{"compound": "(210)-oriented TaNiB2 surface", "space_group": "No. 62", "system": "spin-paired calculation", "method": "r²SCAN", "surface energy [J/m2]": 2.83}
{"compound": "(311)-oriented HfTi2Nb3 surface", "space_group": "No. 12", "method": "GGA-PBEsol", "surface energy [J/m2]": 2.06}
{"compound": "La2YGa3Al2O12", "space_group": "I41/acd", "system": "(001) surface", "method": "r²SCAN", "remark": "may be polar", "surface energy [J/m2]": 1.56}
{"compound": "(110)-oriented CdCr2Te4 surface", "space_group": "No. 227", "method": "r²SCAN", "remark": "may be polar", "surface energy [J/m2]": 0.54}
{"compound": "(101)-oriented KBa3Hf2Nb2O12 surface", "space_group": "No. 123", "method": "r2SCAN+rVV10", "surface energy [J/m2]": 1.54}
{"compound": "(13-1)-oriented SbOCl2 surface", "space_group": "No. 8", "method": "r2SCAN+rVV10", "surface energy [J/m2]": 0.26}
{"compound": "(103)-oriented Au2Be surface", "space_group": "No. 139", "method": "DFT-LDA", "surface energy [J/m2]": 1.35}
{"compound": "(11-22)-oriented hexagonal MgB2 surface", "method": "r²SCAN", "surface energy [J/m2]": 1.99}
{"compound": "(10-12)-oriented Ti2GaN surface", "space_group": "No. 194", "method": "r²SCAN", "surface energy [J/m2]": 2.15}
{"compound": "(210)-oriented PbS2 surface", "space_group": "No. 205", "method": "r2SCAN+rVV10", "surface energy [J/m2]": 0.37}
{"compound": "(11-1)-oriented patronite VS4 surface", "space_group": "No. 15", "method": "r2SCAN+rVV10", "surface energy [J/m2]": 0.16}
{"compound": "(011)-oriented NOF3 surface", "space_group": "No. 14", "method": "r2SCAN+rVV10", "surface energy [J/m2]": 0.10}
{"compound": "Pb4HfTi3O12", "space_group": "I4mm", "system": "(110) surface", "method": "r²SCAN", "surface energy [J/m2]": 1.13}
{"compound": "Y3SiSe2", "space_group": "Immm", "system": "(010) surface", "method": "r²SCAN", "surface energy [J/m2]": 0.85}
{"compound": "(100)-oriented Rb4Hf4Ge3O16 surface", "space_group": "No. 81", "method": "r²SCAN", "surface energy [J/m2]": 0.69}
{"compound": "MgAlSiP3", "space_group": "Cm", "system": "(100) surface", "method": "r²SCAN", "remark": "may be polar", "surface energy [J/m2]": 1.03}
{"compound": "(112)-oriented CaCu4Cd2 surface", "space_group": "No. 139", "method": "r²SCAN", "surface energy [J/m2]": 0.90}
{"compound": "(100)-oriented cubic SrMnO3 surface", "method": "r2SCAN+U", "remark": "may be polar", "surface energy [J/m2]": 1.31}
{"compound": "TaNbN2", "space_group": "Pm", "system": "(10-2) surface", "method": "r²SCAN", "surface energy [J/m2]": 2.99}
{"compound": "Lu2Ni2O7", "space_group": "Fd-3m", "system": "(211) surface, no spin", "method": "r2SCAN+U", "remark": "may be polar", "surface energy [J/m2]": 2.28}
{"compound": "(110)-oriented Ti3Cu surface", "space_group": "No. 223", "method": "GGA-PBEsol", "surface energy [J/m2]": 2.39}
{"compound": "zinc-blende ZnSe", "space_group": "F-43m", "system": "(100) surface", "method": "r2SCAN+rVV10", "surface energy [J/m2]": 0.73, "observed": "ZnSe (F-43m): surface energy = 0.6 J/m² ((110) face, fracture energy, fracture experiments)"}
{"compound": "(210)-oriented CdIn6As4Se4 surface", "space_group": "No. 216", "method": "r2SCAN+rVV10", "surface energy [J/m2]": 0.69}
{"compound": "(210)-oriented CsAu surface", "space_group": "No. 225", "method": "r²SCAN", "surface energy [J/m2]": 0.16}